Formula & Symmetry & Case & Method & Remark & Result \\
\hline
Sb₃Te₄ & R3̄m, #166 & under 3 GPa pressure & mBEEF & - & density of states within about 0.2 eV of the Fermi level 0.474 states/eV per atom \\
W₄MoGe₃ & I4/mcm, #140 & - & vdW-DF-cx & - & calculated band gap 0.00 eV \\
MnAl & Pm-3m & +0.75% uniaxial strain along [111] & HSE06 & - & net magnetic moment 1.65 μB/atom \\
Ir₂PtAl₃ & P4/mmm, #123 & - & PBEsol & - & lowest optical phonon at the zone centre (negative if imaginary) 56.57 cm⁻¹ \\
K₄Cd₄As₂BiSb & I4mm, #107 & biaxially strained by -1.2% in the (110) plane & PET-OMat-S (machine-learned potential) & - & volume 31.0 Å³/atom \\
PtN2 & Pa-3 & +0.8% biaxial strain in the (001) plane & HSE06 & - & calculated smallest direct gap 2.701 eV; energy relative to the unstrained cell 3.310 meV/atom; mean in-plane stress, positive in tension 7.128 GPa \\
scheelite-type rubidium perrhenate & - & biaxially strained by +3% in the (100) plane & PBEsol & - & volume 19.3 Å³/atom \\
BaSrBi4O12 & C2/m & +0.8% biaxial strain in the (001) plane & DSH & - & calculated smallest direct gap 3.806 eV \\
Sc₅PtAu₄ & P4/mmm, #123 & - & r2SCAN & - & formation energy -0.96 eV/atom \\
ScCuO3 & Pbcm & - & r2SCAN & - & formation energy -2.20 eV/atom \\
Pb₂Zn₅S₄Se₃ & R3m, #160 & - & HSE06 & - & formation energy -0.70 eV/atom \\
AgZnInTe₃ & Cm, #8 & - & MACE-MPA-0 (machine-learned potential) & without LO-TO splitting & highest zone-center phonon frequency 172 cm-1 \\